Task: estimate the r2SCAN meta-GGA result for trigonal Au2 In3 Ni6 Pd1 (P3m1) (remark: doubtful: it includes the strain energy of another functional's geometry).
Answer: heat of formation 0.0 eV per atom

Q: What does GAM give for orthorhombic Ag1 Cu1 Hf2 K2 Te6 (Amm2) (remark: doubtful: it includes the strain energy of another functional's geometry)?
A: The heat of formation is -0.4 eV per atom.